At the HSE06 ΔSCF on r2SCAN+rVV10 geometries level, an N atom (in C6H18HfN3; bonded to 2 C and Hf, and to Al of the surface; one of 2 alike) of the adsorbed product of the step Hf(NMe2)4 → Hf(NMe2)3* + NMe2* on bare AlN(10-10) (coverage 1.08 per nm²) (remark: not checked against measurements; the product may have lower forms) shows a core-level N 1s binding-energy shift (relative to N bonded to 2 C and Hf in gaseous Hf(NMe2)4) of 0.68 eV.
According to PBEsol ΔSCF on r2SCAN+rVV10 geometries, an N atom (in C2H6N; bonded to 2 C, and to 2 Hf of the surface) of the adsorbed product of the step SiMe3(NMe2) → SiMe3* + NMe2* on bare monoclinic HfO2(-111) (coverage 0.76 per nm²) (remark: not checked against measurements; the product may have lower forms) has a core-level N 1s binding-energy shift (relative to N bonded to 2 C and Si in gaseous SiMe3(NMe2)) of -0.82 eV.
According to r2SCAN ΔSCF on r2SCAN+rVV10 geometries, an N atom (bonded to 3 H, and to Al of the surface) of intact adsorbed NH3 on OH-terminated amorphous Al2O3 (7.2 OH nm⁻²) (adsorbate coverage of 0.90 per nm²) (remark: not checked against measurements; one small patch, and a learned potential made the glass; the surface is metastable, as it has a lower form) has a core-level N 1s binding-energy shift (relative to N bonded to 3 H in gaseous NH3) of 1.20 eV, an initial-state part of the N 1s shift (relative to N bonded to 3 H in gaseous NH3) of 2.42 eV and a final-state (screening) part of the N 1s shift (relative to N bonded to 3 H in gaseous NH3) of -1.22 eV.
At the r2SCAN ΔSCF on r2SCAN+rVV10 geometries level, an N atom (in C4H12N2Sn; bonded to 2 C and Sn) of reacted Sn(NMe2)4 (split into C4H12N2Sn (on W) and 2 × C2H6N (on W)) on clean W(110) (adsorbate coverage of 0.88 per nm²) (remark: not checked against measurements; other products may be lower; the hole is probably overscreened in this small cell; a charge-transfer final state, so the main line may lie higher) shows a core-level N 1s binding-energy shift (relative to N bonded to 2 C and Sn in gaseous Sn(NMe2)4, after adding the adsorbate-free surface's work function) of -0.56 eV and a final-state (screening) part of the N 1s shift (relative to N bonded to 2 C and Sn in gaseous Sn(NMe2)4, after adding the adsorbate-free surface's work function) of -2.12 eV.
According to PBEsol ΔSCF on r2SCAN+rVV10 geometries, an N atom (in Cl3H3MoN2; bonded to H, N and Mo) of the adsorbed product of the step N-MoCl4* + N2H4 → N-MoCl3(NHNH2)* + HCl (earlier: MoCl5 binds at N-H and loses Cl as HCl) on (0001) surface of β-Si3N4 with NH2 and NH coverages of 6.0 and 6.0 nm⁻² (adsorbate coverage of 0.67 per nm²) (remark: not checked against measurements; the product may have lower forms) has a core-level N 1s binding-energy shift (relative to N bonded to 2 H and N in gaseous N2H4) of -3.69 eV.
At the PBEsol ΔSCF on r2SCAN+rVV10 geometries level, an N atom (bonded to 2 C and Hf, and to Ti of the surface; N-C 1.47 Å, N-Hf 2.16 Å, N-surface Ti 2.29 Å) of intact adsorbed HfCp(NMe2)3 on clean TiN(100) (adsorbate coverage of 0.86 per nm²) (remark: not checked against measurements; the hole is probably overscreened in this small cell) shows a core-level N 1s binding-energy shift (relative to N bonded to 2 C and Hf in gaseous HfCp(NMe2)3, after adding the adsorbate-free surface's work function) of -0.71 eV.
At the RPBE ΔSCF on r2SCAN+rVV10 geometries level, an N atom (bonded to N and C, and to 2 Ru of the surface) of intact adsorbed benzotriazole on clean Ru(0001) (adsorbate coverage of 0.99 per nm²) (remark: not checked against measurements) shows a core-level N 1s binding-energy shift (relative to N bonded to N and C in gaseous benzotriazole, after adding the adsorbate-free surface's work function) of -1.30 eV.
At the r2SCAN ΔSCF on r2SCAN+rVV10 geometries level, an N atom (in C6H18HfN3; bonded to 2 C and Hf; one of 3 alike) of the adsorbed product of the step Ge-H* + Hf(NMe2)4 → Ge-Hf(NMe2)3* + HNMe2 on hydrogen-passivated Ge(100)-2×1 surface with a single H on every dimer atom (adsorbate coverage of 0.78 per nm²) (remark: not checked against measurements; the product may have lower forms) shows a core-level N 1s binding-energy shift (relative to N bonded to 2 C and Hf in gaseous Hf(NMe2)4) of -0.02 eV, an initial-state part of the N 1s shift (relative to N bonded to 2 C and Hf in gaseous Hf(NMe2)4) of 1.27 eV and a final-state (screening) part of the N 1s shift (relative to N bonded to 2 C and Hf in gaseous Hf(NMe2)4) of -1.29 eV.
At the RPBE ΔSCF on r2SCAN+rVV10 geometries level, an N atom (in C8H24N4Ta; bonded to 2 C and Ta; N-C 1.44 to 1.46 Å, N-Ta 2.04 Å) of reacted Ta(NMe2)5 (split into C8H24N4Ta (on Rh) and C2H6N (on Rh)) on clean Rh(111) (adsorbate coverage of 1.01 per nm²) (remark: not checked against measurements; other products may be lower) shows a core-level N 1s binding-energy shift (relative to N bonded to 2 C and Ta in gaseous Ta(NMe2)5, the mean over its unlike such atoms, after adding the adsorbate-free surface's work function) of 0.09 eV.
At the r2SCAN ΔSCF on r2SCAN+rVV10 geometries level, an N atom (in a molecule with no bond to the surface; bonded to 2 C and Sn; one of 4 alike) of intact adsorbed Sn(NMe2)4 on a-SiO2 (4.1 Si-CH3/nm²) (adsorbate coverage of 0.69 per nm²) (remark: not checked against measurements; one small patch, and a learned potential made the glass) shows a core-level N 1s binding-energy shift (relative to N bonded to 2 C and Sn in gaseous Sn(NMe2)4) of -0.61 eV, an initial-state part of the N 1s shift (relative to N bonded to 2 C and Sn in gaseous Sn(NMe2)4) of -0.09 eV and a final-state (screening) part of the N 1s shift (relative to N bonded to 2 C and Sn in gaseous Sn(NMe2)4) of -0.52 eV.
According to r2SCAN ΔSCF, interstitial N next to interstitial N in wurtzite GaN (space group P63mc) (charge +2, atom: N with 2 N at 1.29 to 1.37 Å and 1 Ga at 1.93 Å, part of the defect) (remark: such values missed their lab check; less sure, as charge may have moved towards the hole) has a core-level N 1s binding-energy shift (relative to the perfect crystal) of 4.87 eV and a final-state (screening) part of the N 1s shift (relative to the perfect crystal) of 0.09 eV.
According to HSE06 ΔSCF on r2SCAN+rVV10 geometries, an N atom (bonded to 2 C, and to Si of the surface) of intact adsorbed pyridine on clean p(2×2)-reconstructed Si0.5Ge0.5(100) surface with asymmetric dimers (adsorbate coverage of 0.82 per nm²) (remark: not checked against measurements; one random arrangement of the alloy; less sure, as electrons probably drifted into a level that the hole pulls down) has a core-level N 1s binding-energy shift (relative to N bonded to 2 C in gaseous pyridine) of 0.86 eV.